Simulation summary

r²SCAN+U run on ScInW2O8 (P-3m1), (0001) surface, ending in half a plane of In over O, from the bulk band edges finished: E_vac − E_CBM = 3.6 eV
r2SCAN meta-GGA run on m-zirconia, pair made of Mg on the Zr site and Mg on the Zr site (remark: the host may rearrange around Mg_Zr–Mg_Zr(0); the host may rearrange around Mg_Zr–Mg_Zr(-1)) finished: trap level Et − Ev (-/0) = 0.92 eV